Calculated properties

Task: estimate the r2SCAN+D4 result for hexagonal Se4 Ta1 W1 [P-6m2, #187] (remark: the magnetic order is undecided).
Answer: net magnetization 0.12 μB per atom

Task: estimate the r²SCAN result for Mn3Si [P63/mmc].
Answer: net magnetization 0.59 μB per atom

Q: What does r2SCAN+rVV10 give for Pb2CdI6 [P-31m]?
A: The net magnetization is 0.00 μB per atom.

Task: estimate the HSE06 result for GdInO3 [P63cm] (remark: the magnetic order is undecided).
Answer: net magnetization 0.47 μB per atom

Task: estimate the LDA result for triclinic Al16 O64 Si16 Sr7 Zn1 [P1, #1].
Answer: net magnetization 0.00 μB per atom

Q: What does r2SCAN+rVV10 give for Sn6SiO8 [F-43m]?
A: The net magnetization is 0.00 μB per atom.

Q: What does LDA give for FeB-type TiSi [Pnma]?
A: The net magnetization is 0.00 μB per atom.

Task: estimate the HSE06 result for tetragonal Ga4 Sb2 Se1 Sn1 [I-4, #82].
Answer: net magnetization 0.00 μB per atom

Task: estimate the r2SCAN+rVV10 result for orthorhombic Co2 Hf5 Te2 [Cmcm, #63].
Answer: net magnetization 0.00 μB per atom

Q: What does r2SCAN+rVV10 give for orthorhombic S2 Sc3 Si1 [Immm, #71]?
A: The net magnetization is 0.00 μB per atom.

Q: What does r²SCAN give for tetragonal Cd1 O2 Sr1 [P4/mmm, #123]?
A: The net magnetization is 0.00 μB per atom.

Task: estimate the LDA result for hexagonal tantalum diboride.
Answer: net magnetization 0.00 μB per atom

Task: estimate the r2SCANh result for monoclinic Nb7 O28 P1 Sn8 [Cm, #8].
Answer: net magnetization 0.00 μB per atom

Task: estimate the r2SCAN+U result for Mg14FeSnSi8O32 [P-1] (remark: the magnetic order is undecided).
Answer: net magnetization 0.07 μB per atom

Task: estimate the r2SCANh result for stannite-type CuZn2InSe4.
Answer: net magnetization 0.00 μB per atom

Task: estimate the r²SCAN result for Fe31Cu [Fm-3m].
Answer: net magnetization 2.57 μB per atom